First-principles data

## VCo4Ga3 [#139], (100) slab, d_slab = 4.0 Å
GGA-PBEsol results
work function: 4.95 eV

## Ca5Mg4Y [#123], (101) slab, d_slab = 15.2 Å
GGA-PBEsol results
work function: 3.09 eV

## AuSn [#62], (100) slab, d_slab = 13.0 Å
TM results
work function: 4.41 eV

## Cr2Pd6Ni [#69], (001) slab, d_slab = 11.6 Å
GGA-PBEsol results
remark: not the ground state
work function: 4.90 eV